First-principles data

We ran r2SCAN on NaBaBr<sub>3</sub> (space group Cmcm, #63) and found that its volumetric mass density is 4.13 g/cm^3, its energy above the convex hull of competing phases is 17 meV atom⁻¹ and its cohesive energy (E<sub>coh</sub>) is 3.66 eV atom⁻¹. When ZrMo6S8 (space group P1) is calculated with r2SCAN, the mean atomic volume is 19.0 Å^3/atom.